Crystal & Symmetry & Case & Theory & Remark & Isotropic ⁶⁹Ga hyperfine coupling a [MHz] & Axial ⁶⁹Ga hyperfine coupling b (A∥ = a + 2b) [MHz] \\
\hline
alpha-GaN & - & gallium antisite on the nitrogen site, charge +3, spin 1/2, about Cs symmetry, nucleus: Ga with 4 N at 1.92 to 1.96 Å, 4.63 Å from the atom with the most spin, mean of 2 alike & DD-PBE0 on HSE06 geometries & this charge is never the stable one; the isotropic part lacks core polarization & 24.1 & 4.09 \\
monoclinic GaInO4Zn & P2/m & vacancy–aluminum defect pair (V_In–Al_Zn), Ga and Zn ordered in rows, charge -1, spin 1/2, on the In site with 6 O at a mean 2.19 Å, about Cs symmetry, nucleus: Ga with 5 O at 1.85 to 2.16 Å, 4.63 Å from the atom with the most spin, mean of 2 alike & r2SCAN on HSE06 geometries & the isotropic part lacks core polarization; in a test radical the isotropic part was over 25% off the all-electron value & -7.41 & 0.37 \\
beta-Ga2O3 & C2/m & nitrogen substituting for oxygen, charge 0, spin 1/2, on the O site with 3 Ga at a mean 1.87 Å, about Cs symmetry, nucleus: Ga with 5 O at 1.95 to 2.11 Å and 1 N at 1.96 Å, 1.96 Å from the atom with the most spin & DFT-HSE06 & the isotropic part lacks core polarization & -111 & 1.99 \\